Calculated properties

r2SCAN gives Ca4Ta2O9 in P21/c (at 600 K) a lattice thermal conductivity within one 100 nm grain (a) of 1.5 W/(m K), a lattice thermal conductivity within one 100 nm grain (b) of 1.7 W/(m K) and a lattice thermal conductivity within one 100 nm grain (c) of 1.5 W/(m K). r2SCAN predicts that Hf2SnC MAX phase in P63/mmc has a resistivity at 300 K (a) of 13 μΩ cm and a resistivity at 300 K (c) of 27 μΩ cm. r2SCAN predicts that tetragonal LaSF (lanthanum sulfofluoride) in P4/nmm, tetragonal (T/K = 300) has a lattice thermal conductivity of 4.7 W/(m K), an isotopically pure lattice thermal conductivity of 4.7 W/(m K), a lattice thermal conductivity in 100 nm grains of 3.5 W/(m K), a lattice thermal diffusivity of 2.4 mm²/s, an isochoric heat capacity of 2.00 MJ/(m³ K) and a heat capacity weighted anharmonic linewidth percent of frequency of 2.1. r2SCAN gives orthorhombic CdBeS2 in Pmc21, orthorhombic a largest longitudinal e of 0.23 C/m², a largest longitudinal d of 2.7 pC/N, a largest shear d of 5.4 pC/N, a size of hydrostatic d of 0.6 pC/N, a largest longitudinal g of 34.0 mV m/N and a largest thickness coupling k2 of 0.5 %. HSE06+SOC gives hole carriers in orthorhombic Zn2SnO4 (dizinc stannate) in Cmmm, orthorhombic a Seebeck coefficient at 300 K (doping 1e+18 per cm³) of 748 μV/K, a Seebeck coefficient at 300 K (doping 1e+19 per cm³) of 550 μV/K, a Seebeck coefficient at 300 K (doping 1e+20 per cm³) of 352 μV/K and a Seebeck coefficient at 300 K (doping 1e+21 per cm³) of 159 μV/K. HSE06+SOC predicts that orthorhombic CuSi2P3 in Imm2, orthorhombic has a undoped Seebeck coefficient with scattering by density of states (300 K) of -128 μV/K, a undoped Seebeck coefficient with scattering by density of states (600 K) of -74 μV/K and a undoped Seebeck coefficient with scattering by density of states (900 K) of -40 μV/K. r2SCAN predicts that rhombohedral Sr3ScRhO6 in R-3c, rhombohedral has an isochoric specific heat at 298 K of 0.441 J/(g K). r2SCAN predicts that BaHg2O2Cl2 in P4/mbm (remark: without LO-TO splitting) has a highest zone-center phonon of 547 cm-1.